Simulation summary

DFT-PBEsol run on lanthanum gallium telluride La5GaTe4 (I4/m) finished: magnetic moment per atom = 0.00 Bohr magnetons per atom